With DFT (PBE), we obtain for LaScO₃ (space group P3m1) an effective mass of electrons of 1.04 m₀.

Calculations on ordered Ge₁.₅Si₁.₅N₄ (space group C2) (-2.4% [001] uniaxial strain) with GLLB-SC yield an effective mass of electrons of 0.38 m₀.

Calculations on ordered BiOI₀.₅Cl₀.₅ (space group Pmn2₁) with PBE+D3(BJ) yield an effective mass of electrons of 0.55 m₀.

With PBE+D3(BJ), we obtain for ordered W₀.₇₅Mo₀.₂₅S₀.₅Se₁.₅ (space group Pm) (+4.5% [010] uniaxial strain) (remark: doubtful) an effective mass of electrons of 0.54 m₀.

With DFT (PBEsol), we obtain for ilmenite-type ZnGeO₃ (under 3 GPa) an effective mass of electrons of 0.24 m₀.

Calculations on MgGeO₂ (space group C2/m) with DFT (PBE) yield an effective mass of electrons of 0.79 m₀.

Calculations on NaSb2NbO6 (space group P4mm) with optB86b-vdW yield an effective mass of electrons of 0.56 m₀.

With PW91, we obtain for LiCuCl₂ (space group R-3m) (under 3 GPa) an effective mass of electrons of 0.39 m₀.

Calculations on β-Y2Si2O7 (space group C2/m) (+1% uniaxial strain along [001]) with DFT (PBEsol) yield an effective mass of electrons of 0.51 m₀.

With rVV10, we obtain for 2H-WS₂ (space group P6₃/mmc) (-2.25% [11-20] uniaxial strain) (remark: doubtful) an effective mass of electrons of 0.54 m₀.

Calculations on GeSi₂N₄ (space group Pm) (-1% biaxial strain parallel to (100)) with RPBE yield an effective mass of electrons of 0.43 m₀.

With r2SCAN meta-GGA, we obtain for LiBaTiNbO₆ (space group F-43m) an effective mass of electrons of 0.52 m₀.

Calculations on ordered Ga₀.₅Al₀.₅N (space group Pm) (+1.2% biaxial strain parallel to (010)) with DFT (PBEsol) yield an effective mass of electrons of 0.24 m₀.

Calculations on AlBNAs (space group P-6m2) with PBE+D3(BJ) yield an effective mass of electrons of 0.25 m₀.

With RPBE, we obtain for ordered Hf₀.₅Zr₀.₅SiO₄ (space group Immm) an effective mass of electrons of 0.52 m₀.

Calculations on α-Si3N4 (space group P31c) (+0.8% uniaxial strain along [0001]) with GFN1-xTB (tight binding) yield an effective mass of electrons of 0.92 m₀. Experimentally, Si3N4 (amorphous) has an electron mass of 0.5 m_e (film, approximate value).